Computed values

formula & symmetry & system & observed & method & remark & result \\
\hline
Pd3Sc2Mg & P4/mmm & at 2.5 GPa & - & r2SCAN+SOC & - & volume 16.8 Å³ per atom \\
Ni2FeTe4 & C2/m & +1% biaxial strain in the (001) plane & - & DFT (PBEsol) & - & electronic DOS in a window of about ±0.2 eV centered on the Fermi energy 0.835 states/eV per atom; elastic strain energy 2.159 meV atom⁻¹; average in-plane stress (σ_xx + σ_yy)/2 (tensile > 0) 1.775 GPa \\
Pb6S5Te & C2/m & - & - & DFT (r2SCAN) & - & E_f -0.64 eV/atom \\
FeReB2 & Amm2 & - & - & HSEsol & doubtful; without LO-TO splitting & top zone-centre optical mode 759 cm-1 \\
ZnSe & R3m & - & ZnSe (F-43m): electronic permittivity 5.7; ZnSe (cubic, F-43m): refractive index 2.6 (single crystal, at 633 nm) & DFT (PBEsol) & doubtful & mean electronic dielectric constant ε_∞ 7.377; n_∞ (orientational average) 2.716 \\
Ca2CuAuN & P4/mmm & - & - & BLYP & - & volume 19.6 Å³ per atom \\
Pt2SnSiS2 & P21 & - & - & AM05 & - & E_f -0.60 eV/atom \\
GaInHgTe4 & I-4 & - & - & hybrid DFT (HSE06) & - & m_e* 0.12 m_0 \\
GeSi2 & I-4m2 & -1% biaxial strain in the (001) plane & - & DFT (PBEsol) & without LO-TO splitting & top zone-centre optical mode 484 cm-1 \\
Ca4OS3 & Pmn21 & - & - & hybrid DFT (HSE06) & - & theoretical lowest direct band-gap energy E_dir 3.915 eV \\
Cu5Au3 & Cmmm & - & - & EAM (force field) & - & bulk modulus K 117 GPa \\
BeHg2CdS4 & Cm & - & - & DFT (PBEsol) & - & hole conductivity effective mass (directional harmonic mean) 0.232 m_0 \\
Tl2TaSI5 & I4mm & - & - & DFT (PBEsol) & - & largest normal-mode wavenumber at the simulation cell's Brillouin-zone center 471.1 cm-1 \\
Sb4Al4P3As5 & Cm & - & - & MACE-MPA-0 (machine-learned potential) & - & volume 26.7 Å³ per atom \\
Al2Ga2PSb2As & C2 & - & - & hybrid DFT (HSE06) & doubtful & m_e* 0.14 m_0 \\
Ti2Y & R-3m & - & - & DFT (PBEsol) & - & ab-plane ρ × λ 9.620 10⁻¹⁶ Ω m²; c-axis resistivity scaling figure of merit (ρ_0λ) 17.17 10⁻¹⁶ Ω m²; Hill-averaged Poisson ratio 0.332; longitudinal sound velocity v_l (polycrystalline) 4.766 km s⁻¹; transverse elastic wave velocity in the polycrystal 2.391 km s⁻¹; Debye characteristic temperature from elastic data 290.8 K \\
Rb4HCl3 & Cmmm & at 2 GPa & - & M11 & - & theoretical E_g 9.28 eV \\
Ba2SrBr5Cl & Cm & - & - & AM05 & - & theoretical E_g 4.51 eV \\
NbMoSeTe3 & P3m1 & +3% biaxial strain in the (0001) plane & - & rVV10 & - & volume 27.1 Å³ per atom \\
PdPt3 & I4/mmm & +3% biaxial strain in the (001) plane & - & rMS-RPBEl & - & electronic DOS in a window of about ±0.2 eV centered on the Fermi energy 1.618 states/eV per atom; average Fermi velocity 3.101 10⁵ m/s; average in-plane stress (σ_xx + σ_yy)/2 (tensile > 0) 4.464 GPa \\
NbMo4Si & Amm2 & +2% uniaxial strain along [001], other dimensions held & - & DFT (LDA) & - & electronic DOS in a window of about ±0.2 eV centered on the Fermi energy 0.843 states/eV per atom \\
Cu2CoSiSe4 & I-42m & - & - & BEEF-vdW & not the ground state & volume 21.7 Å³ per atom \\
MgZn4SSe4 & R3m & - & - & DFT (r2SCAN) & - & hole conductivity effective mass (directional harmonic mean) 0.347 m_0 \\
Al3NiRu2 & P4/mmm & - & - & OFR2 & - & E_f -0.68 eV/atom \\
SnBi2CaO6 & R3 & +1% uniaxial strain along [11-20] & - & hybrid DFT (HSE06) & - & volume 15.4 Å³ per atom \\
SnGe5Si2 & Cmm2 & - & - & v2-sregTM & doubtful: the gap is so narrow that the bands may be crossed or inverted & theoretical lowest direct band-gap energy E_dir 0.191 eV \\
Ru2NbTi & P4/mmm & +2.4% shear strain between [100] and [001] & - & hybrid DFT (HSE06) & - & frequency of the lowest Γ-point optical mode (negative values denote imaginary frequencies) 120.4 cm-1 \\
Ga2MoNaF6 & Fm-3m & - & - & DFT (PBEsol) & without LO-TO splitting & top zone-centre optical mode 548 cm-1 \\
La2Al2O2Se3S & Pmc21 & - & - & hybrid DFT (HSE06) & - & frequency of the lowest Γ-point optical mode (negative values denote imaginary frequencies) 61.91 cm-1 \\
Hf3Se4Te2 & P-3m1 & - & - & SCAN+rVV10 & - & volume 26.8 Å³ per atom \\
La3GeSe2 & C2/m & - & - & hybrid DFT (HSE06) & - & electronic DOS in a window of about ±0.4 eV centered on the Fermi energy 0.287 states/eV per atom \\
NiCu3La6 & Amm2 & - & - & DFT (r2SCAN) & - & frequency of the lowest Γ-point optical mode (negative values denote imaginary frequencies) -32.57 cm-1 \\